{"compound": "amorphous phase of SiO2", "system": "one Cl2 molecule, bottleneck geometry for a single cell: centre to nearest atom of the empty glass 2.17 Å, ring composition 9 Si and 9 O, shortest guest–glass separation Cl···O 2.71 Å", "method": "rev-vdW-DF2 on r²SCAN+rVV10 geometries", "remark": "not checked against measurements; a learned potential made the glass", "bottleneck energy of the easiest permeation path through the glass, relative to the permeant in vacuum [eV]": 1.37, "percolation barrier for diffusion through the glass, measured from the deepest site [eV]": 1.97}